Computed values

DFT (PBEsol) gives the band of the antisymmetric Si-Cl stretch of Cl bonded to Si (one mode per cell) at the reacting site before the step O-H* + O-Si(nPr)Cl2* → (O)2Si(nPr)Cl* + HCl (earlier: Si(nPr)Cl3 binds at O-H and loses Cl as HCl) on amorphous SiO₂ slab bearing 4.1 OH per square nanometer of surface (supercell cross-section 1.5 nm²) (remark: one small patch, and a learned potential made the glass) an average interatomic distance in the bonds that stretch of 2.056 angstrom.